HSE06-D3(BJ)//r2SCAN+rVV10 run on otherwise H-covered 4H-SiC(11-20), reaction H(g) + NH2* → NH* + H2(g) (abstraction by a radical) at a surface Si atom, neighbouring C capped by H, 1.07 nm² simulation cell (remark: not checked against measurements) finished: E_ads before reaction (negative = bound) = -0.01 eV, energy of the separated products relative to the separated reactants = 0.32 eV, energy of reaction from isolated reactants to adsorbed products, before any product desorbs = 0.24 eV, desorption energy E_des (gaseous product) = 0.08 eV
r2SCAN+rVV10 run on bare Si(001)-2×1 surface, reaction Si3H8(g) → SiH(SiH3)2* + H* (dissociative adsorption) at neighbouring atoms of two dimers in one row (bare Si and bare Si), surface supercell of 2.36 nm² (remark: not checked against measurements) finished: E_ads before reaction (negative = bound) = -0.75 eV
RPBE//r2SCAN+rVV10 run on bare rhodium (111) facet, etch step NF3(g) → 2 F (each on 2 Rh) + F (on 3 Rh) + N (on 3 Rh) (NF3 breaking its N-F bond), cell area 0.99 nm² (remark: not checked against measurements; its electronic state is in doubt; r2SCAN+rVV10's magnetism here may be an artefact) finished: E_ads before reaction (negative = bound) = 0.29 eV, reaction energy with the separated reactants as the zero of energy = -4.84 eV
HSE06-D3(BJ)//r2SCAN+rVV10 run on a-HfO₂ with an areal fluorine density of 6.7×10¹⁴ cm⁻², ligand transfer F* + In(CH3)3 → CH3* + InF(CH3)2, which hands CH3 to a top Hf atom (originally bonded to 5 F and 1 O), cell area 1.19 nm² (remark: not checked against measurements; one patch of a glass that a learned potential made; the surface is metastable, as it has a lower form) finished: E_ads before reaction (negative = bound) = -1.19 eV, energy of reaction from the isolated reactants to the adsorbed products, without desorption = -0.49 eV, ΔE (separated reactants → separated products, most stable surface structure found) = 0.99 eV
rev-vdW-DF2//r2SCAN+rVV10 run on LaF₃(0001) slab, ligand transfer F* + In(CH3)3 → CH3* + InF(CH3)2, which hands CH3 to a top La atom (originally bonded to 9 F), cell area 1.33 nm² (remark: not checked against measurements) finished: E_ads before reaction (negative = bound) = -0.79 eV, ΔE (separated reactants → separated products) = 1.62 eV
RPBE//r2SCAN+rVV10 run on bare Si(001)-2×1 surface, reaction SnCl2(g) → SnCl2* (addition to dangling bonds; the Sn atom bridges the two sites) at neighbouring atoms of two dimers in one row (bare Ge and bare Ge), surface supercell of 2.36 nm² (remark: not checked against measurements; one of the step's bonds has already formed) finished: E_ads before reaction (negative = bound) = -1.31 eV
rev-vdW-DF2//r2SCAN+rVV10 run on amorphous SiO₂ surface with a coverage of 4.1 OH/nm², etch step (*O)3SiF + H2(g) → (*O)2SiHF + *OH (H2 breaking the Si-O back bond), reacting Si: initial d(Si-F) = 1.58 Å, d(Si-O) = 1.60, 1.61, 1.63 Å, 1.63 Å bond broken, 1.45 nm² supercell (remark: not checked against measurements; one patch of a glass that a learned potential made; one site of one small amorphous model; the reference surface relaxed to a lower form; the surface is metastable, as it has a lower form) finished: adsorption energy E_ads before reaction (negative = exothermic) = -0.07 eV, product energy minus the sum of the isolated reactant energies = 0.10 eV
r2SCAN+rVV10 run on diamond(111), with one H on each top C atom, etch step (*C)3CH + H2O(g) → (*C)3C(OH) + H2(g) (H2O replacing H), cell area 0.88 nm² (remark: not checked against measurements) finished: E_ads before reaction (negative = bound) = -0.13 eV, ΔE (separated reactants → separated products) = 0.83 eV, energy of reaction from the isolated reactants to the adsorbed products, without desorption = 0.77 eV, desorption energy of the product molecule = 0.06 eV
RPBE//r2SCAN+rVV10 run on H-passivated Si₀.₇₅Ge₀.₂₅(001)-(2×1) strained to the Si lattice constant (−1.0%), reaction Si2H6(g) + H* → SiH3* + SiH4(g) (exchange with a surface group; the molecule's Si atom gives one of its own H atoms to the leaving group, and takes the surface's) at a surface Si atom, surface supercell of 2.36 nm² (remark: not checked against measurements; one random arrangement of the alloy) finished: E_ads before reaction (negative = bound) = 0.39 eV, energy of the separated products relative to the separated reactants = -0.11 eV, energy of reaction from isolated reactants to adsorbed products, before any product desorbs = 0.02 eV, desorption energy E_des (gaseous product) = -0.13 eV
rev-vdW-DF2//r2SCAN+rVV10 run on uncovered Ru(0001) surface, reaction H2O → OH* + H* (dissociative adsorption), surface supercell of 1.01 nm² (remark: not checked against measurements) finished: E_ads before reaction (negative = bound) = -0.60 eV, reaction energy with the separated reactants as the zero of energy, to the product = -0.90 eV, product energy referenced to the separated reactants, at the energetically preferred site found = -1.11 eV
RPBE//r2SCAN+rVV10 run on GaP (001) (2x4 mixed-dimer reconstruction, otherwise clean), reaction H2(g) + CH3* → H* + CH4(g) (exchange with a surface group; the molecule's H atom bonds to the surface group's C atom, and the rest of the molecule stays on the surface) at a surface Ga atom, neighbouring P capped by H, 2.36 nm² simulation cell (remark: not checked against measurements) finished: E_ads before reaction (negative = bound) = 0.04 eV, energy of the separated products relative to the separated reactants = -0.48 eV, energy of reaction from isolated reactants to adsorbed products, before any product desorbs = -0.42 eV, desorption energy E_des (gaseous product) = -0.06 eV
rev-vdW-DF2//r2SCAN+rVV10 run on InF3(01-12), ligand transfer F* + BCl3 → Cl* + BFCl2, which hands Cl to a top In atom (originally bonded to 6 F), 1.17 nm² cell (remark: not checked against measurements) finished: E_ads before reaction (negative = bound) = -0.98 eV, ΔE (separated reactants → separated products) = -0.90 eV, energy of reaction from the isolated reactants to the adsorbed products, without desorption = -1.11 eV, desorption energy of the product molecule = 0.21 eV
RPBE//r2SCAN+rVV10 run on fluorinated beta-Ga₂O₃(010), 11.6 F/nm², ligand transfer F* + Al(CH3)3 → CH3* + AlF(CH3)2, which hands CH3 to a top Ga atom (originally bonded to 3 F and 2 O), cell area 1.37 nm² (remark: not checked against measurements; a ligand has nearly transferred in the adsorbed state; the surface is metastable, as it has a lower form) finished: E_ads before reaction (negative = bound) = -1.32 eV
r2SCAN+rVV10 run on unpassivated GaAs(110) surface, reaction HfCl4 → HfCl3* + Cl* (dissociative adsorption), surface supercell of 1.35 nm² (remark: not checked against measurements) finished: E_ads before reaction (negative = bound) = -1.18 eV, reaction energy with the separated reactants as the zero of energy, to the product = -0.79 eV
rev-vdW-DF2//r2SCAN+rVV10 run on uncovered Cu(111) surface, reaction ZnEt2 → ZnEt* + Et* (dissociative adsorption), surface supercell of 0.88 nm² (remark: not checked against measurements) finished: E_ads before reaction (negative = bound) = -0.75 eV, reaction energy with the separated reactants as the zero of energy, to the product = -1.07 eV
RPBE//r2SCAN+rVV10 run on fluorinated α-Al2O3(0001), with 15.3 F per nm², ligand transfer F* + SiCl2(CH3)2 → Cl* + SiFCl(CH3)2, which hands Cl to a top Al atom (originally bonded to 3 O and 3 F), 1.37 nm² cell (remark: not checked against measurements) finished: E_ads before reaction (negative = bound) = 0.18 eV, ΔE (separated reactants → separated products, most stable surface structure found) = 0.89 eV